Calculated properties

1. Cs2SnTe5 in I4/mcm: DFT-r2SCAN shear modulus 8 GPa, Young's modulus 21 GPa
2. LiCa4Ag3 in Pmm2: r2SCAN+rVV10 shear modulus 13 GPa, Young's modulus 35 GPa
3. Zn5TeS4 in R3m: r2SCAN+rVV10 shear modulus 33 GPa, Young's modulus 85 GPa
4. Zr5Pb3S in P63/mcm: DFT-r2SCAN shear modulus 64 GPa, Young's modulus 162 GPa
5. cubic SrF2 in Fm-3m, no spin: DFT-r2SCAN shear modulus 36.8 GPa, Young's modulus 94.9 GPa; vs experimental value: SrF2 (Fm-3m): shear modulus = 34.5 GPa, Young's modulus = 88 GPa (298 K)
6. Sc3SiS2 in Immm: DFT-r2SCAN shear modulus 66 GPa, Young's modulus 160 GPa
7. Ag32Sn7RuSe32 in Cm: r2SCAN+rVV10 shear modulus 10 GPa, Young's modulus 28 GPa
8. Ti5Ir in C2/m: DFT-r2SCAN shear modulus 71 GPa, Young's modulus 184 GPa
9. Sc4Fe3Ga16 in P4/mmm: DFT-r2SCAN shear modulus 52 GPa, Young's modulus 132 GPa
10. La4Sb2O in I4/mmm: r2SCAN+rVV10 shear modulus 32 GPa, Young's modulus 84 GPa
11. Zn2TeSe in R3m: r2SCAN+rVV10 shear modulus 27 GPa, Young's modulus 70 GPa
12. In2TeS4 in P42/mcm: DFT-r2SCAN shear modulus 11 GPa, Young's modulus 30 GPa